DFT results

gaseous BCl(hfac), name: chloro(hexafluoroacetylacetonato)boron; ωB97M-V//ωB97X-D3(BJ) (remark: not checked against measurements); adiabatic ionization energy 7.89 eV
α-quartz silicon dioxide (No. 154), carbon-potassium pair (C(O)–Kᵢ), charge-state-specific ground-state geometry; r²SCAN (remark: the supercell may bias an open shell's anisotropy; not checked against measurements); lowest principal value of the elastic dipole (positive if it expands the crystal) (charge 0) 4.9 eV; middle principal value of the elastic dipole (positive if it expands the crystal) (charge 0) 6.1 eV; highest principal value of the elastic dipole (positive if it expands the crystal) (charge 0) 11.1 eV
(In, La)-codoped w-AlN with In on 8.33% and La on 8.33% of cation sites, stress-free, one Al₄₀In₄La₄N₄₈ SQS, homogeneous ferroelectric reversal along the path through the layered-hexagonal nonpolar reference; LDA (remark: not checked against measurements); switching barrier 271.4 meV per formula unit; energy of the reversed state relative to the start, with the dopants left in place 4.7 meV per formula unit; spontaneous polarization (half the charge switched along c) 126.3 μC/cm²
bixbyite indium sesquioxide, carbon at the oxygen position, spin magnetic moments of 0 and 1 μB in charge states +6 and +5, respectively; DD-r2SCAN (remark: it has rearranged away from the named sites; one charge is never the lowest (negative U); an unsure charge correction; the host also self-traps holes; from an extrapolated curve; such barriers missed their lab check, and real ones can be far lower); Marcus capture barrier (hole capture at charge +5) 0.55 eV